First-principles data

Crystal; Case; Functional; Zr Bader charge q (ground state) [e]; Change in Zr Bader charge relative to the perfect crystal [e]
m-zirconium(IV) oxide; Al_Zr-Cl_O complex, charge 0, on the O site with 3 Zr at 2.05 to 2.16 Å, atom: Zr with 6 O at 2.05 to 2.24 Å and 1 Cl at 2.50 Å, 2.5 Å from the defect; r²SCAN; 2.60; -0.06